Calculations on 6H-silicon carbide (No. 186) (relaxed at 12 GPa from form 2 of P63mc) with Vashishta (force field) yield an enthalpy relative to the P63mc (form 1) structure of -3.46 meV/atom.